alpha-gallium nitride, iron atom occupying a gallium lattice site complexed with a calcium atom occupying a gallium lattice site (FeGa–CaGa), charge +1, spin 5/2, about Cs symmetry, nucleus: Ga with 4 N at 1.93 to 1.96 Å, 3.21 Å from the atom with the most spin, mean of 2 alike / DFT-HSE06 (remark: the ground state is unsure; the isotropic part lacks core polarization) / isotropic hyperfine parameter a(⁶⁹Ga): 8.04 MHz / anisotropic part (A∥ − a_iso)/2 of the ⁶⁹Ga hyperfine interaction: 1.18 MHz